Calculated properties

A Ni_Zn center (next to 4 Ag and 8 Zn) in Zn5Ag4 [I4/mmm, tetragonal] (sublattice concentration 1/15) was studied in HSE12s, where its average DOS within approximately ±0.4 eV of the Fermi level equals 0.249 states/eV per atom.
Within GGA-PBEsol, Al3NiCoIr [P3m1, trigonal] is found to have an average DOS within approximately ±0.4 eV of the Fermi level of 0.569 states/eV per atom, a degree of spin polarisation around E_F of -0.09 % and a maximum site-projected spin moment of 0.029 Bohr magnetons.
Within HSE03, a neutral Ag-on-Cu antisite in AgCuIn4 [Cccm] (36-atom cell) is found to have an average DOS within approximately ±0.4 eV of the Fermi level of 0.318 states/eV per atom.
A neutral W-on-Be antisite (site 2 of 2) in C14 Be2W [P63/mmc] (36-atom cell) was studied in HSE, where its average DOS within approximately ±0.4 eV of the Fermi level equals 0.231 states/eV per atom.
Within HSE, a Sn_Pt⁰ center (site 3 of 3) in SnGa3Pt4Sr2 [P-4m2, tetragonal] (30-atom simulation cell) is found to have an average DOS within approximately ±0.4 eV of the Fermi level of 0.336 states/eV per atom.
Within PBEsol+SOC, ReMnSr2Si2 [P-4m2, tetragonal] is found to have an average DOS within approximately ±0.4 eV of the Fermi level of 0.744 states/eV per atom, a maximum site-projected spin moment of 2.728 Bohr magnetons and a magnitude of the largest atomic orbital magnetic moment of 0.121 Bohr magnetons.
Within GGA-PBEsol, a Pb_Si center in monoclinic Pt3Si (sublattice concentration 1/8) is found to have an average DOS within approximately ±0.4 eV of the Fermi level of 0.351 states/eV per atom.
A Mn_Co center (site 2 of 2) in Co4Fe3 [R-3m, rhombohedral] (sublattice concentration 1/16) was studied in HSE, where its average DOS within approximately ±0.4 eV of the Fermi level equals 0.238 states/eV per atom, its degree of spin polarisation around E_F equals -14.41 %, its total spin moment per cell equals 68.88 Bohr magnetons and its maximum site-projected spin moment equals 3.861 Bohr magnetons.
A Fe_Co center in L12-ordered Pt3Co (sublattice concentration 1/8) was studied in HSE, where its average DOS within approximately ±0.4 eV of the Fermi level equals 0.505 states/eV per atom, its degree of spin polarisation around E_F equals 2.50 % and its maximum site-projected spin moment equals 3.758 Bohr magnetons.
A V_Zr⁰ center (next to 5 N and 2 O) in Zr5N5O2 [C2/m, monoclinic] (36-atom simulation cell) was studied in GGA-PBEsol, where its average DOS within approximately ±0.4 eV of the Fermi level equals 0.176 states/eV per atom.
A V_Ge⁰ center (3-fold site) in PdSr2Ge2 [C2/m, monoclinic] (30-atom simulation cell) was studied in r²SCAN+D3(BJ)-ATM, where its average DOS within approximately ±0.4 eV of the Fermi level equals 0.514 states/eV per atom.
Ti3S4Se2 [P3m1, trigonal] was studied in r²SCAN+SOC, where its average DOS within approximately ±0.4 eV of the Fermi level equals 0.225 states/eV per atom.
Within MVS, a neutral vanadium-on-Ir antisite in GaIrV6 [Pm-3, cubic] (32-atom simulation cell) is found to have an average DOS within approximately ±0.4 eV of the Fermi level of 0.881 states/eV per atom.
Within r²SCAN, a V_Al⁰ center (site 3 of 3) in Al8NiZr2 [P4/mmm, tetragonal] (44-atom simulation cell) is found to have an average DOS within approximately ±0.4 eV of the Fermi level of 0.346 states/eV per atom.
A Cu_Ni center in Ni2NbSi2 [I4/mmm, tetragonal] (sublattice concentration 1/10) was studied in HSE, where its average DOS within approximately ±0.4 eV of the Fermi level equals 0.293 states/eV per atom.
A Sb_Sc center (8-fold site) in Sc5Ge3 [P6_3/mcm, hexagonal] (sublattice concentration 1/20) was studied in HISS, where its average DOS within approximately ±0.4 eV of the Fermi level equals 0.407 states/eV per atom.